Calculated properties

PET-OMAD-S+D3(BJ) (machine-learned potential) gives Hf3Si3N8 [Imm2] (at 8 GPa) a volume of 10.5 Å^3/atom.